DFT-r2SCAN predicts that oxygen vacancy with incorporated nitrogen near the interface of amorphous SiO2 on amorphous InGaZnO4, model 2 (2.3 Å into the amorphous InGaZnO4 from interface 1) (remark: one site in one model; the defect moves or rebonds away from this site; an unsure charge correction; a lower structure may be missing; not checked against measurements) has a binding energy (positive if bound) relative to a free N atom (Fermi level at the VBM of amorphous InGaZnO4) of 4.77 eV and a binding energy (positive if bound) relative to a free N atom (Fermi level at mid-gap of amorphous InGaZnO4) of 2.51 eV.